Calculated properties

PET-MAD-S 1.6 (machine-learned potential) run on triclinic Ta5MoC5 [P1] finished: volume per atom = 12 Å^3/atom
HSE06 run on Fe5Ge3 [P63/mcm], In substituting for Ge, 1 in 12 finished: DOS within ~0.4 eV of EF = 0.267 states/eV per atom, electron spin polarization in an energy window around EF = -7.07 %, largest local spin magnetic moment μ_spin = 3.268 μB